DFT results

* Ag2InBSe4 (I-4), Bi_Se center, 1-in-16 replacement: r2SCAN+D3(BJ)-ATM (remark: doubtful: differences from other cells or methods may come from unequal k-meshes, smearings or other settings) maximum atom-resolved spin moment 0.161 μ_B
* M-GdTaO4(110), 4.8 Å thick film: r2SCAN meta-GGA maximum atom-resolved spin moment 6.879 μ_B